DFT results

surface reaction Si3H8* → SiH3SiH2SiH2* + H* over PtSi(011), Si-terminated, axes b < a < c, with a preadsorbed Si density of 15.8 per nm², slab area 1.58 × 10⁻¹⁴ cm² per cell / r2SCAN+rVV10//rev-vdW-DF2 (remark: the same calculation in rev-vdW-DF2 missed its lab check on clean surfaces' barriers; the search may have missed a lower arrangement of the layer) / Ea from the adsorbed reactant 0.72 eV / saddle-point energy with respect to the gaseous reactant 0.18 eV
CH3NH* → CH3* + NH* on the Al/Cu-terminated θ-CuAl2(101) surface / optB88-vdW//rev-vdW-DF2 (remark: the same calculation in rev-vdW-DF2 missed its lab check) / Ea from the adsorbed reactant 1.98 eV
the reaction [CH3][N]1[Si]2[N]([CH3])[C]12[CH3]* → cyclo[C(CH3)N(CH3)SiN(CH3)]* on Co(0001) / rev-vdW-DF2 (remark: this method missed its lab check; an earlier saddle may be higher; further bonds break past the saddle) / Ea from the adsorbed reactant 0.63 eV
SiHCl3(ads) → SiCl3(ads) + H(ads) on C54 TiSi2(111) (Si termination, N(CH3)2 precoverage 3.7 nm⁻²), slab area 1.36 × 10⁻¹⁴ cm² per cell / optB88-vdW//rev-vdW-DF2 (remark: the same calculation in rev-vdW-DF2 missed its lab check on clean surfaces' barriers; the barrier may be too high, as the path starts above the reactants' lowest state; the layer rearranges into a higher form than its reference, and a lower one may exist; DFT didn't follow the whole path) / Ea from the adsorbed reactant 1.03 eV / saddle-point energy with respect to the gaseous reactant 0.50 eV
SiI2N(CH3)2(a) → SiIN(CH3)2(a) + I(a) on the Si-terminated (110) face of Mo5Si3 / rev-vdW-DF2 (remark: this method missed its lab check) / Ea from the adsorbed reactant 0.11 eV
reaction RuF5* → RuF4* + F* on Al-terminated RuAl(100) precovered with 11.2 F per nm², slab area 1.07 × 10⁻¹⁴ cm² per cell / optB88-vdW//rev-vdW-DF2 (remark: the same calculation in rev-vdW-DF2 missed its lab check on clean surfaces' barriers; the surface itself rearranges; the layer rearranges into a higher form than its reference, and a lower one may exist) / Ea from the adsorbed reactant 0.66 eV / reverse activation energy relative to the separately adsorbed products 2.02 eV / ΔΔE_TS (covered − clean, each vs. gas phase) 3.72 eV
reaction Mo(C6H6)2* → Mo(cyclo[CCHCHCHCHCH])(C6H6)* + H* on Si-terminated tetragonal MoSi2(112) precovered with 4.8 CH3 per nm², slab area 1.65 × 10⁻¹⁴ cm² per cell / r2SCAN+rVV10//rev-vdW-DF2 (remark: the same calculation in rev-vdW-DF2 missed its lab check on clean surfaces' barriers; the barrier may be too high, as the path starts above the reactants' lowest state; the barrier may be too low, as DFT didn't follow the whole path; DFT didn't follow the whole path) / Ea from the adsorbed reactant 1.44 eV / saddle-point energy with respect to the gaseous reactant 0.79 eV
the reaction AlH(CH3)2* → Al(CH3)2* + H* on Al/Ir-terminated IrAl(110) precovered with 15.6 Ir per nm², 1.02 nm² cell / rev-vdW-DF2 (remark: this method missed its lab check on clean surfaces' barriers; a bond is so stretched that an adsorbate may be little more than its pieces; a pose with a barely broken bond is lower; an adsorbed state may be short-lived; it may split as it lands) / Ea from the adsorbed reactant 0.42 eV
reaction Al(dmap)I* → AlI* + dmap* on Al/Cu-terminated η2-CuAl(001) (axes b < c < a), dmap: 1-dimethylamino-2-propoxide / RPBE//rev-vdW-DF2 (remark: DFT didn't follow the whole path) / Ea from the adsorbed reactant 1.04 eV
loss of one H atom from adsorbed CH3CH2I to the Ru(0001) surface, leaving CH3CHI* and H*, at a CH2CHCHCH2 precoverage of 2.0 per nm², slab area 1.02 × 10⁻¹⁴ cm² per cell / optB88-vdW//rev-vdW-DF2 (remark: the same calculation in rev-vdW-DF2 missed its lab check on clean surfaces' barriers; only an estimate, as no saddle converged; further bonds break past the saddle; the top lies below the separated reactants or products) / Ea from the adsorbed reactant 0.68 eV
CH3I* ⟶ CH3* + I* on the Si-terminated ZrSi2(021) surface (c < a < b) / RPBE//rev-vdW-DF2 / Ea from the adsorbed reactant 0.90 eV / saddle-point energy with respect to the gaseous reactant 0.79 eV
Al–CH3 bond cleavage in Al(acac)(CH3)2* giving Al(acac)(CH3)* + CH3* on Pt(111), acac: acetylacetonate / r2SCAN+rVV10//rev-vdW-DF2 (remark: the same calculation in rev-vdW-DF2 missed its lab check; a bond is so stretched that an adsorbate may be little more than its pieces) / Ea from the adsorbed reactant 0.34 eV
surface reaction CoI2_ads → CoI_ads + I_ads on CoSi2(110), Co/Si termination / r2SCAN+rVV10//rev-vdW-DF2 (remark: the same calculation in rev-vdW-DF2 missed its lab check; DFT didn't follow the whole path; the top lies below the separated reactants or products) / Ea from the adsorbed reactant -0.12 eV
HCOOH* → COOH* + H* on acac-precovered Mo(110) (2.3 acac/nm²), 1.75 nm² cell, acac: acetylacetonate / r2SCAN+rVV10//rev-vdW-DF2 (remark: the same calculation in rev-vdW-DF2 missed its lab check on clean surfaces' barriers; the layer has a lower arrangement that the search missed; the saddle is mainly another motion than the bond's breaking) / Ea from the adsorbed reactant 0.23 eV / reverse activation energy relative to the separately adsorbed products 0.96 eV
dissociation of adsorbed HCOOH into adsorbed CHOH and O on Ir(100) / RPBE//rev-vdW-DF2 / Ea from the adsorbed reactant 0.85 eV / saddle-point energy with respect to the gaseous reactant 0.65 eV
reaction C2H2* → 2 CH* on Al-terminated D023-ZrAl3(110) / rev-vdW-DF2 (remark: this method missed its lab check) / Ea from the adsorbed reactant 1.10 eV / saddle-point energy with respect to the gaseous reactant -1.42 eV